Computed values

Formula, Space group, System, Theory, Margin from the conduction edge up to the lowest empty d level by G0W0 from r2SCAN [eV]
alpha-NiS, P63/mmc, start: r²SCAN, spin-polarised G₀W₀@r2SCAN, 0.00
tetragonal BMoO4, I41/amd, start: r²SCAN, spin-polarised G₀W₀@r2SCAN, 0.00
chalcopyrite copper iron sulfide, -, start: r²SCAN, spin-polarised G₀W₀@r2SCAN, 0.00